Calculated properties

Formula & Space group & Method & Result & observed \\
\hline
HgSb$_2$S & R3m & rev-vdW-DF2 & crystal density 6.56 g/cm³; E$_{compound}$ − E$_{competing}$ phases 147 meV atom⁻¹ & - \\
NbBiSb$_2$Te$_6$ & C2/m & r2SCAN+rVV10 & crystal density 6.64 g/cm³; E$_{compound}$ − E$_{competing}$ phases 96 meV atom⁻¹; atomisation energy per atom 3.19 eV per atom; DOS at E$_F$ 0.14 per eV per atom & - \\
monoclinic iron(II) molybdate & P2/c & r2SCAN+U & crystal density 5.37 g/cm³; E$_{compound}$ − E$_{competing}$ phases 8 meV atom⁻¹ & FeMoO4 (β (MnMoO4 type, monoclinic), C2/m): density 4.368 g/cm³ (X-ray density) \\
AlNa$_4$NH$_4$ & Cmc2$_1$ & r2SCAN+rVV10 & crystal density 1.77 g/cm³; E$_{compound}$ − E$_{competing}$ phases 37 meV atom⁻¹; atomisation energy per atom 2.78 eV per atom & - \\
InSbO$_3$ & C2/c & r2SCAN+rVV10 & crystal density 6.61 g/cm³; E$_{compound}$ − E$_{competing}$ phases 33 meV atom⁻¹; atomisation energy per atom 4.45 eV per atom & - \\
PtMn$_2$N & P6$_3$/mmc & r2SCAN & crystal density 10.98 g/cm³; atomisation energy per atom 4.83 eV per atom; DOS at E$_F$ 0.419 per eV per atom & - \\
Cu$_3$BiFr$_2$F$_{11}$ & Pm & r2SCAN+U & crystal density 6.02 g/cm³; E$_{compound}$ − E$_{competing}$ phases 21 meV atom⁻¹ & - \\
VSb$_2$Se$_7$ & P$\bar{1}$ & r2SCAN+rVV10 & crystal density 5.30 g/cm³; E$_{compound}$ − E$_{competing}$ phases 34 meV atom⁻¹; atomisation energy per atom 3.31 eV per atom & - \\
HfZn$_2$GeO$_6$ & C2/m & r2SCAN & crystal density 6.44 g/cm³; E$_{compound}$ − E$_{competing}$ phases 30 meV atom⁻¹; atomisation energy per atom 5.36 eV per atom & - \\
GaSrO & C2/m & r2SCAN & crystal density 4.82 g/cm³; E$_{compound}$ − E$_{competing}$ phases 102 meV atom⁻¹; atomisation energy per atom 4.39 eV per atom; DOS at E$_F$ 0.14 per eV per atom & - \\
GaTlCs$_2$O$_4$ & I$\bar{4}$ & r2SCAN+rVV10 & crystal density 6.46 g/cm³; E$_{compound}$ − E$_{competing}$ phases 17 meV atom⁻¹; atomisation energy per atom 3.87 eV per atom & - \\
Sc$_6$Si & R$\bar{3}$ & r2SCAN & crystal density 2.89 g/cm³; atomisation energy per atom 4.17 eV per atom; DOS at E$_F$ 0.303 per eV per atom & - \\
Ba2C & P21/c & r2SCAN & crystal density 4.41 g/cm³; atomisation energy per atom 3.33 eV per atom; DOS at E$_F$ 0.222 per eV per atom & - \\
Hg3(BH4)2Te2 & C2 & r2SCAN+rVV10 & crystal density 6.27 g/cm³; E$_{compound}$ − E$_{competing}$ phases 88 meV atom⁻¹; atomisation energy per atom 2.55 eV per atom & - \\
Hf3MoN6 & Cmc21 & r2SCAN & crystal density 9.79 g/cm³; E$_{compound}$ − E$_{competing}$ phases 50 meV atom⁻¹; atomisation energy per atom 6.74 eV per atom & - \\
ordered BeTe$_{0.5}$Se$_{0.5}$ & P$\bar{4}$m2 & r2SCAN+rVV10 & crystal density 4.75 g/cm³; E$_{compound}$ − E$_{competing}$ phases 34 meV atom⁻¹; atomisation energy per atom 3.91 eV per atom & - \\
ScFeO$_3$ & P6$_3$/mmc & r2SCAN+U & crystal density 4.38 g/cm³ & - \\
Ta$_7$C & C2/m & r2SCAN & crystal density 15.88 g/cm³; E$_{compound}$ − E$_{competing}$ phases 113 meV atom⁻¹; atomisation energy per atom 8.07 eV per atom; DOS at E$_F$ 0.84 per eV per atom & - \\
Ga$_3$ZnV$_4$ & P$\bar{4}$m2 & PBEsol & crystal density 7.32 g/cm³; E$_{compound}$ − E$_{competing}$ phases 72 meV atom⁻¹; DOS at E$_F$ 0.93 per eV per atom & - \\
SnFeNiMgSe$_4$ & Pmma & r2SCAN+rVV10 & crystal density 5.48 g/cm³; E$_{compound}$ − E$_{competing}$ phases 82 meV atom⁻¹; atomisation energy per atom 3.83 eV per atom; DOS at E$_F$ 0.30 per eV per atom & - \\
Re$_2$C & P6$_3$mc & r2SCAN & crystal density 18.42 g/cm³; E$_{compound}$ − E$_{competing}$ phases 70 meV atom⁻¹; atomisation energy per atom 7.58 eV per atom; DOS at E$_F$ 0.31 per eV per atom & - \\
In3O4 & Immm & r2SCAN & crystal density 6.53 g/cm³; E$_{compound}$ − E$_{competing}$ phases 173 meV atom⁻¹; atomisation energy per atom 4.24 eV per atom; DOS at E$_F$ 0.01 per eV per atom & - \\
CoNiCa$_2$N$_2$ & Pmmm & PBEsol & crystal density 4.37 g/cm³; E$_{compound}$ − E$_{competing}$ phases 4 meV atom⁻¹; DOS at E$_F$ 0.46 per eV per atom & - \\
Au$_4$SrS$_3$ & R$\bar{3}$c & r2SCAN+rVV10 & crystal density 9.11 g/cm³; E$_{compound}$ − E$_{competing}$ phases 39 meV atom⁻¹; atomisation energy per atom 3.93 eV per atom; DOS at E$_F$ 0.18 per eV per atom & - \\